Computed values

SCAN gives ordered Ta0.6Nb0.4C (R-3m, No. 166) a density of states within about 0.4 eV of the Fermi level of 0.316 states/eV per atom.

PBEsol+D3(BJ) gives a 2D sheet of Sb2OTe2 (C2/m, No. 12) (2-layer-thick film) an ionization energy of 4.40 eV.

HSE03 predicts that Eu substituting for Ba in Ba2YCu3O8 (P4/mmm) (1 in 4) has a net spin moment of the cell of 3.373 μB and a largest spin moment on one atom of 5.959 μB.

PBEsol gives an Au-for-Ru substitution (Au(Ru)) (next to 2 Pt, 4 Rh and 6 Ru) in Ru2RhPt (Pmm2, No. 25) (6.25% Au doping) a lattice constant a of 2.718 Å, a lattice constant b of 4.359 Å, a lattice constant c of 4.697 Å, a mean distance from the doped site to its 12 nearest neighbours of 2.755 Å and a change in volume per atom of 0.869 %.

LDA predicts that the (100) surface of rutile GeO2 (P42/mnm) (6.7 Å film) has a computed smallest direct gap of 2.231 eV. In experiments on bulk GeO2 (rutile, P42/mnm), the band gap is 4.68 eV.

PBE gives a neutral As vacancy defect (Vac(As)) in CaBe2As2 (P-3m1, No. 164) (calculated in a cell of 45 atoms) (remark: doubtful) a net spin moment of the cell of 0.490 μB and a largest spin moment on one atom of 0.011 μB.

r2SCAN predicts that MgSnO2(010) surface (P2_1/m, No. 11) (film thickness 3.5 Å) (remark: doubtful: it includes the strain energy of another functional's geometry) has a surface energy of 0.85 J/m².

HSE06@PBE predicts that a 2D sheet of Ge2Bi3SbTe8 (Pm, No. 6) (2-layer-thick film) (remark: doubtful) has an electron affinity of 4.04 eV.

PBE gives Ta2O5(010) surface (Pmmn, No. 59) (film thickness 19.7 Å) a surface energy of 0.60 J/m².

PBE predicts that Fe2CoNi (P4/mmm, No. 123) has a magnetic moment of 2.02 μB per atom.

PET-MAD-S 1.6 (machine-learned potential) gives Li2Pd3SN8 (R-3m, No. 166) a volume of 10.5 Å³ per atom.

rVV10 predicts that MnSb2Se4 (P-1, No. 2) (remark: not the ground state; doubtful) has a spin polarisation near the Fermi level of 30.15 %.